Computed values

* hexagonal GdCo3Ga2 (space group P6/mmm, No. 191): r2SCAN density 8.77 g/cm³, energy above competing phases 82 meV/atom, cohesive energy 4.27 eV/atom, states at Fermi level 0.66 per eV per atom
* TlAuO (space group I-4m2): r2SCAN+rVV10 formation energy -0.37 eV/atom